First-principles data

compound  space group  system  theory  remark  result
ZrTi2NiSi4  No. 6  point defect W_Zr, sublattice concentration 1/4  rVV10  doubtful: the average over energy may be far from the value at the Fermi level itself, and can even change the other way  density of states within about 0.4 eV of the Fermi level 0.555 states/eV per atom
CaGa3Al  No. 107  neutral point defect Ga_Al, supercell of 25 atoms  HSE06  -  density of states within about 0.4 eV of the Fermi level 0.186 states/eV per atom
MgCd4Se2Te3  No. 8  neutral point defect V_Cd (next to 4 Te), supercell of 30 atoms  r2SCAN  doubtful: the moment doesn't fit the electron count, so bands are partly filled on this k-mesh  net spin moment of the cell 0.737 μB; largest spin moment on one atom 0.117 μB
Ag3Cu2Al3  No. 156  neutral point defect Cu_Al (next to 3 Ag and 9 Al), 32-atom cell, chemical potentials of the pure elements  HSE06  doubtful: it includes the strain energy of another functional's geometry  formation energy -0.3 eV
LaAu2Zn2  No. 139  -  PBEsol  -  density of states within about 0.2 eV of the Fermi level 0.564 states/eV per atom
Sn3CuO4  -  point defect As_O (next to 1 Cu) in a sheet, x_As = 25%  PBEsol  -  density of states within about 0.4 eV of the Fermi level 0.269 states/eV per atom
CdI2  -  neutral I vacancy in a sheet, 36-atom cell, I-rich  PBEsol  -  formation energy 2.6 eV
CoPd3Si4  No. 6  -  OFR2  -  density of states within about 0.4 eV of the Fermi level 0.281 states/eV per atom
V2GaC  No. 166  -  PET-MAD-S 1.6 (machine-learned potential)  -  shear modulus (Hill average) 103.4 GPa; Young's modulus (Hill average) 252.1 GPa; elastic constant C11 280.9 GPa; elastic constant C12 47.74 GPa; elastic constant C13 102.6 GPa; elastic constant C33 283.2 GPa
WMo3S2Se6  No. 6  neutral point defect V_Se (site 2 of 6), 24-atom cell, chemical potentials of the pure elements  HSE06  doubtful: it includes the strain energy of another functional's geometry  formation energy 3.0 eV
CoNiCu  No. 99  -  HSE06  -  magnetic moment 0.8 μB per atom
Sr3Al2SnO9  No. 164  -  MACE-MPA-0 (machine-learned potential)  -  formation energy -2.6 eV per atom
Ca2MnO4  -  slab cut parallel to the (010) plane, thickness: approx. 14 Å, indexing: ordered cell  PBEsol  -  largest spin moment on one atom 2.566 μB
NaTaN2  No. 122  neutral point defect V_N, supercell of 32 atoms  HSE06  -  computed widest gap near the Fermi level 1.841 eV; computed gap between filled and empty levels 0.530 eV; net spin moment of the cell 1 μB; largest spin moment on one atom 0.084 μB
Ta2NbW3  Cmmm  (010) surface, 13.6 Å film  r2SCAN+D3(BJ)  -  density of states within about 0.2 eV of the Fermi level 0.798 states/eV per atom
Pd5Sn  No. 12  point defect In_Pd (site 3 of 3), sublattice concentration 1/30  r2SCAN  -  lattice constant a 8.841 Å; lattice constant b 4.037 Å; lattice constant c 5.593 Å; mean distance from the doped site to its 12 nearest neighbours 2.847 Å; change in volume per atom 1.155 %
ordered Si0.5Sn0.5  No. 69  -  r2SCAN+D3(BJ)+SOC  -  density of states within about 0.4 eV of the Fermi level 0.093 states/eV per atom
YMn4Si2  Cmmm  -  PBEsol  -  lowest optical phonon at the zone centre (negative if imaginary) 158.7 cm⁻¹
Mo2SSe2Te  No. 156  point defect Bi_Te, sublattice concentration 1/4  r2SCAN  doubtful: the moment doesn't fit the electron count, so bands are partly filled on this k-mesh  net spin moment of the cell 0.748 μB; largest spin moment on one atom 0.128 μB
NaAuO2  No. 11  neutral point defect Au_i, 32-atom cell, chemical potentials of the pure elements  PBEsol  -  formation energy 2.6 eV
Nb4GaGe  P4/mcc  -  PET-OMAD-S (machine-learned potential)  without LO-TO splitting  highest zone-center phonon 286 cm⁻¹
TiMo7  No. 166  neutral point defect Ti_Mo (site 2 of 3), Ti-rich case, periodic cell with 32 atoms  HSE06  doubtful: it includes the strain energy of another functional's geometry  formation energy -0.3 eV
MgPb2SSe2  Imm2  (100) surface, 4.1 Å film  HSE06  -  ionization energy 5.3 eV
Pd3Ni4Ge4  No. 44  point defect Al_Ge (9-fold site), sublattice concentration 1/12  PBEsol  -  density of states within about 0.4 eV of the Fermi level 0.448 states/eV per atom
KAuSe  No. 63  (010) surface plane, slab thickness = 12.2 Å  PBEsol  -  ionization energy 4.4 eV
Sc4CdZnO8  F-43m  neutral O interstitial, 28-atom cell  DD-r2SCANH  -  computed widest gap near the Fermi level 5.527 eV; computed gap between filled and empty levels 5.527 eV
KZnP  P-6m2  (11-20) surface, 10.1 Å film  HSE06  -  electron affinity 2.2 eV
InAlO3  No. 161  (11-20) surface plane, slab thickness = 7.7 Å  HISS  doubtful: it includes the strain energy of another functional's geometry  surface energy 1.5 J/m²
InSbO3  No. 148  two-dimensional structure, number of layers: 3  r2SCAN  -  electron affinity 2.2 eV
Mg3FeAl9Si5  No. 189  -  HSE06  -  density of states within about 0.4 eV of the Fermi level 0.174 states/eV per atom
ordered Na0.5Li0.5S  No. 119  -  HSE06  doubtful: it includes the strain energy of another functional's geometry  energy of mixing from LiS and NaS in the I4/mmm structure 56.43 meV/atom
LiPoSeS  F222  -  r2SCAN  -  density of states within about 0.4 eV of the Fermi level 0.213 states/eV per atom